DFT results

BeZn2Te3 (P3m1), at p = 0.5 GPa by r²SCAN+SOC → calculated band gap 2.05 eV
Ba2ZnSi (R3m), on the lattice of Ba2AuSi by DFT (LDA) → calculated band gap 0.00 eV